Calculated properties

Within rSCAN, the potassium niobium selenide KNbSe₃ [R3m] (at 1.5 GPa) is found to have a calculated band gap Eg of 0.21 eV. Within DFT (r2SCAN), Mn2P3O10 [P21/m] is found to have a highest spin magnetic moment among all atomic sites of 4.240 Bohr magnetons. the lutetium scandium aluminum oxide LuScAl₂O₆ [P2₁/c] was studied in DFT-PBEsol, where its mean atomic volume equals 11.0 Å³/atom. Within PBE0, scandium nitride (ScN) [P6₃mc] (keeping the GaN lattice) is found to have a calculated lowest direct band-gap energy E_dir of 5.116 eV. Experiment gives unstrained ScN (rock-salt, Fm-3m) a smallest direct gap of 2.1 eV. In3Ga2AlN6 [Cm] was studied in r²SCAN+D3(BJ), where its me* equals 0.13 m_e. Within DFT-PBEsol, MgZnO2 [P3m1] is found to have a calculated band gap Eg of 1.58 eV. Experimentally, Mg0.5Zn0.5O (alloy) has a band gap of 4.5 eV (film). the scandium indium aluminum nitride ScInAl₄N₆ [Cm] (under biaxial strain of -1.5% in the (001) plane) was studied in DFT-PBE, where its me* equals 0.32 m_e. Within RPBE, fcc nickel is found to have a second-order elastic constant C12 of 145.4 GPa, a second-order elastic constant C44 of 124.4 GPa, a highest spin magnetic moment among all atomic sites of 0.695 Bohr magnetons, a Poisson's ratio (Voigt–Reuss–Hill average) of 0.288, a longitudinal sound velocity vl (polycrystalline) of 5.895 km/s and a transverse acoustic velocity vT in polycrystalline form of 3.216 km/s. In experiments on Ni (Fm-3m), the C12 is 153 GPa (fcc), the C44 is 125 GPa (fcc), the ordered moment is 0.6 μB (fcc, for Ni, 0 K, neutron diffraction), the Poisson's ratio is 0.32 (fcc, polycrystal), the longitudinal speed of sound is 6040 m/s, or 6.04 km/s (298 K) and the transverse speed of sound is 2.972 km/s (commercially pure).